Computed values

Formula & System & Theory & Remark & Result \\
\hline
a-Ta26.3Ti2.6O71.1 & - & r²SCAN+rVV10 & a learned potential made the glass; this method failed its lab check; its conductivities tend to be low & AF thermal conductivity at 100 K 0.363 W/m·K; AF thermal conductivity at 150 K 0.488 W/m·K; AF thermal conductivity at 200 K 0.576 W/m·K; AF thermal conductivity at 250 K 0.641 W/m·K; AF thermal conductivity at 400 K 0.752 W/m·K; AF thermal conductivity at 500 K 0.789 W/m·K \\
a-GeO2 & In dopant on a Ge site (InGe) & HSE & this method failed its lab check; a learned potential made the glass; only 2 of 6 sites gave a value & standard deviation of the (-1/-2) trap level above EV among sites 0.09 eV \\
a-Si–Ca–B–O (19.2 at.% Si, 11.1 at.% Ca, 8.1 at.% B and 61.6 at.% O) & - & r²SCAN+rVV10 & a learned potential made the glass & longitudinal acoustic (LA) sound velocity vLA 5.14 km s⁻¹; transverse speed of sound 2.87 km s⁻¹ \\
amorphous Zn16Te84 oxide & - & r²SCAN & a learned potential made the glass & ε(0) 21.440 \\
a-Al30.5Si6.6Sr2O60.9 & - & r²SCAN+rVV10 & a learned potential made the glass & optical relative permittivity ε_opt 2.68; static permittivity εs 7.55 \\
ZrCuNiTa amorphous alloy (atomic ratio Zr:Cu:Ni:Ta = 53:20:16:11) & - & r²SCAN & a learned potential made the glass; this method failed its lab check & total thermal conductivity κ at 300 K 5.24 W/m·K; thermal conductivity (electronic, 300 K) 4.66 W/m·K; vibrational thermal conductivity at 300 K 0.57 W/m·K \\
a-Hf–La–O–N (29 at.% Hf, 10.2 at.% La, 35.9 at.% O and 24.9 at.% N) & - & r²SCAN+rVV10 & a learned potential made the glass & Cahill-Pohl minimum thermal conductivity at 300 K 0.81 W/m·K; Cahill–Pohl κ_min(T → ∞) 0.88 W/m·K; longitudinal acoustic (LA) sound velocity vLA 4.55 km s⁻¹; transverse speed of sound 2.38 km s⁻¹ \\
a-Zr2Al2O7 & Co interstitial (Co_i), mean over sites & HSE & this method missed its lab check; a learned potential made the glass & vertical defect level above Ev, charge state +1 to +2 1.88 eV; E_CBM − ε_vert(+1→+2) 3.40 eV; vertical defect level above Ev, charge state 0 to +1 3.07 eV; E_CBM − ε_vert(0→+1) 2.30 eV \\
W4Ni amorphous alloy & - & r²SCAN & a learned potential made the glass; some cells are partly ordered; this method failed its lab check & κ_total(600 K) 11.4 W/m·K \\
a-Hf–Al–La–O (25.8 at.% Hf, 6.3 at.% Al, 2.8 at.% La and 65.2 at.% O) & - & r²SCAN+rVV10 & a learned potential made the glass; this method failed its lab check; its conductivities tend to be low & AF thermal conductivity at 600 K 0.976 W/m·K \\
a-Zr10.7Si5.7Te17O66.7 & - & r²SCAN+rVV10 & a learned potential made the glass; this method failed its lab check; its conductivities tend to be low & thermal conductivity (Allen-Feldman, 300 K) 0.593 W/m·K; thermal diffusivity at 300 K 0.288 mm²/s \\
amorphous Si4O5N2 & F on O's site & HSE & this method missed its lab check in oxides; a learned potential made the glass; HSE06 spreads holes too much in silica; only 3 of 6 sites gave a value & SD of vertical charge transition level from E_VBM across defect sites (q: 0 → +1) 0.21 eV \\
a-InGeSe (atomic ratio In:Ge:Se = 17:23:60) & - & r²SCAN+rVV10 & a learned potential made the glass & optical relative permittivity ε_opt 8.03; static permittivity εs 15.3 \\
a-SiN:H (54 at.% Si, 12 at.% N and 34 at.% H, 2.168 g/cc) & - & r²SCAN+rVV10 & a learned potential made the glass & scalar pressure P 3.6 GPa \\
a-Zr27Ti6.3O66.7 & - & r²SCAN+rVV10 & a learned potential made the glass & Cahill-Pohl minimum thermal conductivity at 300 K 1.1 W/m·K; Cahill–Pohl κ_min(T → ∞) 1.3 W/m·K; longitudinal acoustic (LA) sound velocity vLA 5.94 km s⁻¹; transverse speed of sound 3.09 km s⁻¹ \\
a-SiCOH (atomic ratio Si:C:O:H = 28:57:10:5, 2.458 g/cc) & - & r²SCAN+rVV10 & a learned potential made the glass; this method failed its lab check; its conductivities tend to be low & AF thermal conductivity at 100 K 0.408 W/m·K; AF thermal conductivity at 150 K 0.633 W/m·K; AF thermal conductivity at 200 K 0.800 W/m·K; AF thermal conductivity at 250 K 0.920 W/m·K; AF thermal conductivity at 400 K 1.12 W/m·K; AF thermal conductivity at 500 K 1.19 W/m·K \\